First-principles data

| compound | space group | system | method | remark | atomic volume [Å³ per atom] |
|---|---|---|---|---|---|
| Ag3 Al4 Ba2 Li1 | P-4m2, tetragonal | - | DFT (r2SCAN) | - | 23.7 |
| Ca1 Cl6 Ti1 | R-3m, rhombohedral | - | WC | doubtful: it relaxed to a cell whose proportions differ from the given one's by over 8% | 32.1 |
| WAu | Pm-3m | - | DFT (r2SCAN) | - | 16.6 |
| As1 H1 Sr1 | R3m, rhombohedral | -1.5% biaxial strain in the (0001) plane | PBEsol+D3 | - | 20.6 |
| Pd7 Rh1 | Fm-3m, cubic | - | DFT (LDA) | - | 14.0 |
| C3H3BrN2O3 | P21/m | -0.5% biaxial strain in the (001) plane | rVV10 | - | 11.6 |
| C2 Sc3 Sn1 | P63/mmc, hexagonal | - | DFT (LDA) | - | 15.8 |
| B1 C1 Ta4 | P4/mbm, tetragonal | - | DFT (r2SCAN) | - | 13.2 |